Simulation summary

According to r²SCAN on HSE06 geometries, Ca on Al's site next to Hf on Al's site in wurtzite AlN in P63mc (charge -1, spin 1/2, about C1 symmetry, nucleus: Al with 4 N at 1.89 to 1.92 Å, 2.99 Å from the atom with the most spin) (remark: the isotropic part lacks core polarization) has a ²⁷Al isotropic hyperfine coupling constant of 15.6 MHz and a ²⁷Al anisotropic hyperfine constant b (A∥ = a + 2b) of 7.17 MHz.